At the r²SCAN level, the (010) surface of Ag2BeSiS4 (Pc) shows a valence band maximum below the vacuum level of 6.21 eV.